With r2SCAN with spin–orbit coupling, we obtain for YScOSe2 [P4/nmm] a spin splitting ΔEVB of 0.00 meV, a valence-band linear Rashba/Dresselhaus spin-splitting coefficient of 0.00 eV Å, a conduction-band spin splitting of 0.00 meV and a k-linear conduction-band spin-splitting coefficient of 0.00 eV Å.
Calculations on monazite-type BiPO4 [P21/c] with r2SCAN with spin–orbit coupling yield a spin splitting ΔEVB of 0.00 meV, a valence-band linear Rashba/Dresselhaus spin-splitting coefficient of 0.00 eV Å, a conduction-band spin splitting of 0.00 meV and a k-linear conduction-band spin-splitting coefficient of 0.00 eV Å.
With r2SCAN with spin–orbit coupling, we obtain for Na4Ga3Ge3O12Br [P-43n] a spin splitting ΔEVB of 0.00 meV and a conduction-band spin splitting of 0.00 meV.
With r2SCAN with spin–orbit coupling, we obtain for CsRb3In2Br6 [C2/m] a spin splitting ΔEVB of 0.00 meV, a valence-band linear Rashba/Dresselhaus spin-splitting coefficient of 0.00 eV Å, a conduction-band spin splitting of 0.00 meV and a k-linear conduction-band spin-splitting coefficient of 0.00 eV Å.
Calculations on Y2O2IBr [P4mm] with r2SCAN with spin–orbit coupling yield a spin splitting ΔEVB of 0.00 meV and a conduction-band spin splitting of 40 meV.
With r2SCAN with spin–orbit coupling, we obtain for Ti2CoRhAs2 [Pm] a spin splitting ΔEVB of 0.00 meV and a conduction-band spin splitting of 2 meV.
With r2SCAN with spin–orbit coupling, we obtain for C14H24N6Rb2 [P-1] a spin splitting ΔEVB of 0.00 meV, a valence-band linear Rashba/Dresselhaus spin-splitting coefficient of 0.00 eV Å, a conduction-band spin splitting of 0.00 meV and a k-linear conduction-band spin-splitting coefficient of 0.00 eV Å.
Calculations on La(CN2)F [Cmcm] with r2SCAN with spin–orbit coupling yield a spin splitting ΔEVB of 0.00 meV, a valence-band linear Rashba/Dresselhaus spin-splitting coefficient of 0.00 eV Å, a conduction-band spin splitting of 0.00 meV and a k-linear conduction-band spin-splitting coefficient of 0.00 eV Å.